RhPd8Pb (space group Amm2) was studied in DFT (PBE), where its ΔEf equals -0.06 eV atom⁻¹. Within DFT (r2SCAN), Ca4Cu3Zn5 (space group Pm) is found to have a ΔEf of -0.22 eV atom⁻¹.